Within B3LYP-D4/C-PCM, the second transition state in the aqueous oxidation of the Si-Si bond of SiH2-Si on an edge of a ten-atom cage cut from silicon and capped with H, as on a (100) face (a cluster model of silicon) by H2O2 with F⁻ (3 further explicit waters, etchant at 1 mol/L, its parts already together, multistep oxidation; at this point: Si-O forms, Si-Si breaks, O-O breaks and H transfer) is found to have a Si-Si distance (bond to the leaving group) of 2.485 Å and a magnitude of the imaginary frequency of 497 cm-1.
Int2 of Si-Si bond breaking in Si(OH)$_3$-SiH$_2$SiH$_3$ by OH⁻ in aqueous solution (cluster model of silicon) (3 further explicit waters, etchant at 1 mol/L, associative path; at this point: with the bond broken and a new group on the center) was studied in B3LYP-D4/C-PCM, where its Si-Si distance (bond to the leaving group) equals 4.233 Å.
Within B3LYP-D4/C-PCM, the third transition state in the aqueous cleavage of the Si-Si bond of Si(SiH3)2(OH)-SiH3 (a cluster model of silicon) by OH⁻ (4 further explicit waters, etchant at 1 mol/L, associative path; at this point: H transfer) is found to have a Si-Si distance (bond to the leaving group) of 3.985 Å and a magnitude of the imaginary frequency of 1037 cm-1.
Within B3LYP-D4/C-PCM, the SiF$_3$-SiH$_2$SiH$_3$ silicon model cluster at the second transition state of aqueous HO$_2$⁻ oxidation of its Si-Si bond (3 further explicit waters, etchant at 1 mol/L, multistep oxidation; at this point: Si-O forms and 3 H transfers) is found to have a Si-Si distance (bond to the leaving group) of 2.413 Å, a magnitude of the imaginary frequency of 585 cm-1, a Si-O distance (forming bond) of 1.850 Å and an angle between the forming bond and the bond to the leaving group of 85 degrees.
the second intermediate in the aqueous cleavage of the Si-Si bond of Si(OH)3-Si(SiH3)2GeH3 (a cluster model of SiGe) by F⁻ (3 further explicit waters, etchant at 1 mol/L, associative path; at this point: with the bond broken and a new group on the center) was studied in B3LYP-D4/C-PCM, where its Si-Si distance (bond to the leaving group) equals 4.074 Å, its Si-F distance (new bond) equals 1.614 Å and its angle between the new bond and the bond to the leaving group equals 152 degrees.
the first transition state in the aqueous cleavage of the Si-Si bond of Si(SiH$_3$)$_3$-SiH$_3$ (a cluster model of silicon) by OH⁻ (3 further explicit waters, etchant at 1 mol/L, associative path; at this point: Si-O forms) was studied in B3LYP-D4/C-PCM, where its Si-Si distance (bond to the leaving group) equals 2.446 Å, its magnitude of the imaginary frequency equals 78 cm-1, its Si-O distance (forming bond) equals 2.099 Å and its angle between the forming bond and the bond to the leaving group equals 179 degrees.
Within B3LYP-D4/C-PCM, the second transition state in the aqueous cleavage of the Si-Si bond of SiH(OH)-Si on an edge of a ten-atom cage cut from silicon and capped with H, as on a (100) face (a cluster model of silicon) by NH2O⁻ (3 further explicit waters, etchant at 1 mol/L, associative path; at this point: Si-Si breaks) is found to have a Si-Si distance (bond to the leaving group) of 3.558 Å and a magnitude of the imaginary frequency of 44 cm-1.
the fourth transition state in the aqueous cleavage of the Si-Si bond of SiH(NH2)2-SiH3 (a cluster model of silicon-rich nitride) by water (3 further explicit waters, in pure water, associative path; at this point: Si-Si breaks) was studied in B3LYP-D4/C-PCM, where its Si-Si distance (bond to the leaving group) equals 3.078 Å and its magnitude of the imaginary frequency equals 167 cm-1.
Within r2SCAN meta-GGA, the Si–Si solute pair (both atoms on Ru lattice sites) in hexagonal Ru (P6$_3$/mmc) (96-site supercell) is found to have a Si-Si distance (in the most stable configuration found) of 5.02 Å.